{"compound": "ordered In₀.₅Al₁.₅O₃", "space_group": "R3̄", "method": "SevenNet-l3i5 (machine-learned potential)", "K_0 [GPa]": 170}
{"compound": "KSn₂AsBr₂", "space_group": "P6̄m2", "method": "rev-vdW-DF2", "K_0 [GPa]": 31}